Calculated properties

crystal	system	theory	remark	result
thermal ALD of TaSi2 on Si-terminated TaSi2(10-12) from TaCl5, then SiH3CH3	doses: 10 Pa for 2 s then 100 Pa for 10 s, with 5 s purges	a mean-field microkinetic model on rev-vdW-DF2 (worse than guessing on published processes)	this model missed its lab check; some by-products' volatility is assumed; saturation is unsure, as dense layers rebuild the surface; no growth of TaSi2, with solid TaC favoured; that may be false, as this functional puts deposition too far uphill	net Si gain per ALD cycle at a substrate temperature of 100 °C 0.00 atoms/nm²; net Ta gain per ALD cycle at a substrate temperature of 100 °C 0.00 atoms/nm²
WSi2 thermal ALD with alternating WO2Cl2 and SiH2I2 pulses, WO2Cl2 first, on Si-terminated tetragonal WSi2(112)	doses: 10 Pa for 2 s then 100 Pa for 10 s, with 5 s purges	a mean-field microkinetic model on rev-vdW-DF2 (worse than guessing on published processes)	this model missed its lab check; some by-products' volatility is assumed; saturation is unsure, as dense layers rebuild the surface; no growth of WSi2, with solid SiO2 favoured; that may be false, as this functional puts deposition too far uphill; not yet steady	net Si gain per ALD cycle at a substrate temperature of 100 °C 0.011 atoms/nm²; net W gain per ALD cycle at a substrate temperature of 100 °C 0.00 atoms/nm²; net Si gain per ALD cycle at a substrate temperature of 200 °C 0.0055 atoms/nm²; net W gain per ALD cycle at a substrate temperature of 200 °C 0.00 atoms/nm²; net Si gain per ALD cycle at a substrate temperature of 300 °C 0.047 atoms/nm²; net W gain per ALD cycle at a substrate temperature of 300 °C 0.024 atoms/nm²
thermal atomic layer deposition of TiSi2 from TiCl4 and then Si3H8 on the silicon-terminated C54-TiSi2(111) surface	doses: 10 Pa for 2 s then 100 Pa for 10 s, with 5 s purges	a mean-field microkinetic model on RPBE//rev-vdW-DF2 (worse than guessing on published processes)	this model missed its lab check; saturation is unsure, as dense layers rebuild the surface; no growth of TiSi2; that may be false, as this functional puts deposition too far uphill; not yet steady	net Si gain per ALD cycle at a substrate temperature of 400 °C 0.046 atoms/nm²; net Ti gain per ALD cycle at a substrate temperature of 400 °C 0.00 atoms/nm²